Simulation summary

TaScGe [P4/nmm]
functional: r2SCAN meta-GGA
magnetization M: 0.19 μB per atom

Li2SrCu2N2 [I41/amd]
functional: r2SCAN meta-GGA
band gap Eg neglecting spin-orbit coupling (r2SCAN): 0.14 eV

In₃RhY₂ [Pmm2]
functional: r2SCAN meta-GGA
crystallographic density Dx: 7.24 g cm⁻³

AgZr₂ScN [P4/mmm]
functional: r2SCAN meta-GGA
formation energy per atom: -0.89 eV per atom

SnP [P3̄m1]
functional: HSE06 hybrid DFT
calculated Eg: 0.00 eV

InAu₄Mg₂Ca [R3̄m]
functional: r2SCAN meta-GGA
average volume per atom: 20.1 Å³/atom

AlMg₆Ca [Amm2]
functional: r2SCAN meta-GGA
ε1 at 633 nm: -25
Im(ε) at 633 nm: 16

In₅Ag₄Sr₂ [Fmmm]
functional: r2SCAN meta-GGA
interband ε2 at 3 eV: 8.5
interband ε2 at 5 eV: 3.3

InPd₂Ho₂ [P4/mbm]
functional: r2SCAN meta-GGA
spectral reflectance R(λ) at 450 nm: 49 %
spectral reflectance R(λ) at 550 nm: 48 %
spectral reflectance R(λ) at 633 nm: 52 %
spectral reflectance R(λ) at 650 nm: 53 %

Bi₂MgBa₂ [Ibam]
functional: r²SCAN+rVV10
elastic stiffness C11: 48.4 GPa
elastic stiffness C12: 24.0 GPa
elastic stiffness C13: 19.1 GPa
elastic stiffness C22: 59.9 GPa
elastic stiffness C23: 12.7 GPa
elastic stiffness C33: 63.5 GPa

Co₂Hf₂Sc₃ [C2/m]
functional: r2SCAN meta-GGA
average volume per atom: 19.2 Å³/atom

Sc8Co2In [C2/m]
functional: r2SCAN meta-GGA
density of states at the Fermi level: 0.78 per eV per atom

YAgTeS [P21]
functional: HSE06 hybrid DFT
calculated Eg: 1.46 eV

Am₆Al₂SiS₁₄ [P3]
functional: r2SCAN meta-GGA
magnitude of the spin contribution to the americium magnetic moment in the presence of SOC: 5.66 μ_B
total spin magnetization with SOC: 35.04 μB per formula unit

Fr2PbF6 [P-3m1]
functional: r2SCAN meta-GGA
formation energy per atom: -2.62 eV per atom

Y₂RbCsSe₄ [P6̄m2]
functional: r²SCAN+rVV10
density of states effective mass for electrons: 1.3 m_0
effective density of states in the conduction band at 300 K: 3.6e+19 per cm³
E_CB2 − E_CB1: 0.24 eV
effective mass of a hole (m*h): 0.93 m_0
mdh*: 3.0 m_0
valence-band effective DOS at 300 K: 1.3e+20 per cm³

In₂Pd₈S [Immm]
functional: r2SCAN meta-GGA
NN Pd–S separation: 2.29 Å
NN Pd–In separation: 2.77 Å
Pd–Pd nearest-neighbor distance: 2.77 Å

UOSeBr [R3m]
functional: r²SCAN+rVV10
electron band mass: 3.30 m_0

YRu3B2 [P6/mmm]
functional: r2SCAN meta-GGA
spectral reflectance R(λ) at 450 nm: 45 %
spectral reflectance R(λ) at 550 nm: 42 %
spectral reflectance R(λ) at 633 nm: 60 %
spectral reflectance R(λ) at 650 nm: 63 %

PdRuNiTa [Pmmm]
functional: r2SCAN meta-GGA
Ta 5d partial density of states at the Fermi level per eV per Ta atom: 0.18
Ni 3d partial density of states at the Fermi level per eV per Ni atom: 0.84
Ru 4d partial density of states at the Fermi level per eV per Ru atom: 0.65
Pd 4d partial density of states at the Fermi level per eV per Pd atom: 0.31

Pt₃TiY₂Si₄ [P4̄m2]
functional: r2SCAN meta-GGA
Si 3p electron count per atom (filled states): 3.0
occupied Si 3p band center relative to the Fermi level: -3.86 eV

YAu4Al3 [P4/mmm]
functional: r2SCAN meta-GGA
Y 4d partial density of states at the Fermi level per eV per Y atom: 1.06
Au 5d partial density of states at the Fermi level per eV per Au atom: 0.12
Al 3p partial density of states at the Fermi level per eV per Al atom: 0.47

Rb2TiI4Br2 [C2/m]
functional: r²SCAN+rVV10
mh* along b: 0.57 m_0
hole mass mh at 6 degrees from [101̄]: 3.3 m_0
hole mass mh at 31 degrees from [101]: 7.8 m_0

BiZnPt₅ [P4/mmm]
functional: r2SCAN meta-GGA
formation energy per atom: -0.24 eV per atom